According to optB88-vdW//rev-vdW-DF2, the reaction OSiO* → SiO* + O* on Mo(110) (remark: the same calculation in rev-vdW-DF2 missed its lab check) has an activation barrier relative to the adsorbed reactant of 0.21 eV.